AgCo in P-6m2
functional: PBEsol
density of states N(E) averaged over approximately EF ± 0.4 eV: 0.791 states/eV per atom
spin polarization near EF: -55.81 %
maximum site-projected spin moment: 1.765 μB

CIrV2 in P6_3/mmc
functional: HSE06
density of states N(E) averaged over approximately EF ± 0.4 eV: 0.420 states/eV per atom

MgSnIn4S8 in R3m
functional: r2SCAN
density of states N(E) averaged over approximately EF ± 0.4 eV: 0.160 states/eV per atom

HfSe4 in P4/mcc
functional: optB88-vdW
density of states N(E) averaged over approximately EF ± 0.4 eV: 0.151 states/eV per atom

AgC3Ti4 in P6_3/mmc, Cu-on-Ag substitution, 16.7% Cu doping
functional: r2SCAN+SOC
density of states N(E) averaged over approximately EF ± 0.4 eV: 0.433 states/eV per atom

CS3Y4 in I4/mmm, P-on-S substitution (site 1 of 2), site fraction 1/12
functional: r2SCAN-L
density of states N(E) averaged over approximately EF ± 0.4 eV: 0.285 states/eV per atom

Al12CuNb8Ni3 in R-3m
functional: HSE06
density of states N(E) averaged over approximately EF ± 0.4 eV: 0.353 states/eV per atom

CTaTi in R3m, Hf-on-Ta substitution (site 1 of 2), site fraction 1/8
functional: r2SCAN-L
density of states N(E) averaged over approximately EF ± 0.4 eV: 0.639 states/eV per atom

Pd8PtSr3 in C2/m, neutral Pt-on-Pd antisite defect (6-fold site), 36-atom host supercell
functional: HSE06
density of states N(E) averaged over approximately EF ± 0.4 eV: 0.472 states/eV per atom

Hf2MnPd9 in P4/mmm
functional: r2SCAN
density of states N(E) averaged over approximately EF ± 0.4 eV: 0.435 states/eV per atom
spin polarization near EF: 1.90 %
maximum site-projected spin moment: 4.351 μB

Ta2NbWSe8 in Pmm2, Bi substituting for Se (next to 1 Ta and 2 W), 1 in 16
functional: HSEsol
density of states N(E) averaged over approximately EF ± 0.4 eV: 0.429 states/eV per atom

Ca2PtRh3 in R-3m, Sr-on-Ca substitution, site fraction 1/8
functional: HSE06
density of states N(E) averaged over approximately EF ± 0.4 eV: 0.508 states/eV per atom

Al5Ir in I4/mcm
functional: OFR2
density of states N(E) averaged over approximately EF ± 0.4 eV: 0.300 states/eV per atom

Co2NiW in P4/mmm, neutral W-on-Ni antisite defect, 32-atom host supercell
functional: optB88-vdW
density of states N(E) averaged over approximately EF ± 0.4 eV: 0.829 states/eV per atom

Sc6AlSn in P4/mmm, neutral Al-on-Sn antisite, 32-atom cell
functional: HSE06
density of states N(E) averaged over approximately EF ± 0.4 eV: 1.168 states/eV per atom

Al3Mg2Ni in P6_3/mmc
functional: BEEF-vdW
density of states N(E) averaged over approximately EF ± 0.4 eV: 0.322 states/eV per atom